First-principles data

compound; system; functional; remark; reactive adsorption energy from the gas (negative if exothermic) [eV]
MoO2Cl2 on the 2×1 reconstructed Si(100) surface terminated by one H per dimer atom; coverage 0.85 per nm², reacted: split into MoOHCl2 (with H from the surface, on Si) and O (on Si), 1 Mo-O bond opened; r²SCAN+rVV10; "not checked against measurements; other products may be lower"; -1.39
acetone adsorbed on α-cristobalite SiO2(101) with 2.4 OSiMe3 and 2.4 OH per nm²; coverage 0.61 per nm², reacted: C4H9O (with CH3 from the surface, on Si); rev-vdW-DF2//r²SCAN+rVV10; "not checked against measurements; one of several forms of this termination; other products may be lower"; -1.62